Simulation summary

According to HSE06 with r2SCAN's spin-orbit shift, SrFI/In2Se3-tet bilayer has a calculated energy gap of In<sub>2</sub>Se<sub>3</sub>-tet of 1.50 eV and a calculated energy gap of SrFI of 5.42 eV.
According to r2SCAN+rVV10, Ia-3 La2O3(110) on P-4m2 Si3Ge(112) [diamond structure (110)] has an interface separation energy of 1.91 J/m², a shortest interatomic distance across the interface of 1.70 Å and an interfacial dipole of -3.73 eV.
According to HSE06+SOC, the In<sub>x</sub>Al<sub>1−x</sub>As (x = 0.0625)–In<sub>0.6875</sub>Al<sub>0.1875</sub>Ga<sub>0.125</sub>As<sub>0.1875</sub>P<sub>0.8125</sub> heterointerface, strained to InP (001) has a conduction-band edge of In<sub>0.6875</sub>Al<sub>0.1875</sub>Ga<sub>0.125</sub>As<sub>0.1875</sub>P<sub>0.8125</sub> above that of In<sub>0.0625</sub>Al<sub>0.9375</sub>As of -0.197 eV, a valence-band edge of In<sub>0.0625</sub>Al<sub>0.9375</sub>As above that of In<sub>0.6875</sub>Al<sub>0.1875</sub>Ga<sub>0.125</sub>As<sub>0.1875</sub>P<sub>0.8125</sub> of 0.0233 eV, a calculated energy gap of In<sub>0.0625</sub>Al<sub>0.9375</sub>As of 1.66 eV and a calculated energy gap of In<sub>0.6875</sub>Al<sub>0.1875</sub>Ga<sub>0.125</sub>As<sub>0.1875</sub>P<sub>0.8125</sub> of 1.49 eV.
At the r2SCAN+rVV10 level, monoclinic ZnV<sub>2</sub>O<sub>6</sub>(001) grown on TiO<sub>2</sub>(101) (P4<sub>2</sub>/mnm) shows an interface separation energy of 1.81 J/m², a shortest interatomic distance across the interface of 1.87 Å and an interfacial dipole of -1.17 eV.
According to HSE06+SOC, the GaAs–In<sub>0.0625</sub>Al<sub>0.8125</sub>Ga<sub>0.125</sub>As heterointerface, strained to GaAs (001) has a conduction-band edge of In<sub>0.0625</sub>Al<sub>0.8125</sub>Ga<sub>0.125</sub>As above that of GaAs of 0.186 eV, a valence-band edge of GaAs above that of In<sub>0.0625</sub>Al<sub>0.8125</sub>Ga<sub>0.125</sub>As of 0.437 eV, a calculated energy gap of GaAs of 1.30 eV and a calculated energy gap of In<sub>0.0625</sub>Al<sub>0.8125</sub>Ga<sub>0.125</sub>As of 1.93 eV.
At the r2SCAN with HSE06 band edges level, Sb on top of Si(111) shows an electron barrier height of 0.353 eV and a hole barrier height of 0.766 eV. When Sb on Si is measured, the Schottky barrier for electrons is 0.3 eV (100 to 200 K, n-type, polycrystalline contact, (111) and (100) faces, C-V) and the Schottky barrier for holes is 0.73 eV (p-type, polycrystalline contact).
According to HSE06 with r2SCAN's spin-orbit shift, PbBi<sub>2</sub>Te<sub>4</sub>/antimonene bilayer (remark: unreliable, as it has next to no gap) has a calculated energy gap of antimonene of 1.47 eV.
At the r2SCAN+rVV10 with HSE06 band edges level, P4/nmm LaOF(100) on R-3m RbLaO2(10-14) shows a valence-band edge of LaOF above that of RbLaO<sub>2</sub> of -0.488 eV and a conduction-band edge of LaOF above that of RbLaO<sub>2</sub> of 1.16 eV.
At the r2SCAN+rVV10 with HSE06 band edges level, cubic HfC(100) on orthorhombic SnS(100) (remark: this method failed a lab check: a barrier's change between two metals on one substrate) shows an electron barrier height of 0.681 eV and a hole barrier height of 0.548 eV.
According to r2SCAN+rVV10, orthorhombic perovskite-type CaSnO<sub>3</sub>(001) with a Sb(0001) overlayer has an equilibrium interface separation d<sub>eq</sub> of 2.09 Å.
According to r2SCAN+rVV10, tetragonal FeNi(100) grown on cubic RbCaF<sub>3</sub>(110) has a shortest interatomic distance across the interface of 1.94 Å and an interfacial dipole of 1.05 eV.
At the r2SCAN+rVV10 level, fcc Ag(110) grown on orthorhombic Ba<sub>2</sub>ZnAs<sub>2</sub>(110), coincidence cell 2 shows a shortest interatomic distance across the interface of 2.53 Å and an interfacial dipole of 2.29 eV.
According to r2SCAN+rVV10, fcc Ag(111) grown on trigonal Sm<sub>2</sub>O<sub>2</sub>S(0001) has a shortest interatomic distance across the interface of 2.49 Å.
At the r2SCAN+rVV10 with HSE06 band edges level, fcc Ag(110) on rhombohedral LaSb<sub>5</sub>O<sub>12</sub>(10-14) (remark: this method failed a lab check: a barrier's change between two metals on one substrate) shows an electron barrier height of 1.59 eV and a hole barrier height of 3.12 eV.
At the r2SCAN+rVV10 with HSE06 band edges level, cubic GaAs(110) with a tetragonal ZnSnP<sub>2</sub>(110) overlayer shows a valence-band edge of ZnSnP<sub>2</sub> above that of GaAs of -0.376 eV and a conduction-band edge of ZnSnP<sub>2</sub> above that of GaAs of 0.0349 eV. As measured, the interface of GaAs with ZnSnP2 has a valence band offset of 0.13 eV (GaAs's edge is the higher) and a conduction band offset of 0.03 eV (in size, staggered gaps).
At the r2SCAN+rVV10 level, orthorhombic SrRuO<sub>3</sub>(010) grown on cubic HfW<sub>2</sub>(100) shows an interface separation energy of 6.42 J/m², a shortest interatomic distance across the interface of 1.99 Å and a ΔΦ (SrRuO<sub>3</sub> relative to HfW<sub>2</sub>) of 0.755 eV.